Computed values

According to r2SCAN+rVV10 with HSE06 band edges, a nitrogen substitutional on tellurium in Ge3TeSe2 in P3m1 has an E(0/-) - E_VBM of 0.00 eV and an E_CBM - E(0/-) of 0.69 eV.